First-principles data

rev-vdW-DF2//r2SCAN+rVV10 gives the reaction O-H* + MoCl5 → O-MoCl4* + HCl at a full inhibitor layer of pinacolborane (bound by HBpin + H* → BC6H12O2* + H2; 2.8 per nm²) on a-SiO2 (4.1 OH/nm²) (1.45 nm² surface unit cell) (remark: not checked against measurements; one patch of a glass that a learned potential made; the reference layer relaxed to a lower form; the slab has a lower form) a transition-state energy (relative to the separated reactants) of 1.98 eV, an activation barrier (from the adsorbed state) of 2.56 eV, a shift of the transition-state energy by the inhibitor (inhibited less uninhibited surface, each at its best site) of 2.29 eV, a reaction energy (from the separated reactants to the adsorbed products) of 1.75 eV and a reaction energy (from the separated reactants to the separated products) of 1.84 eV.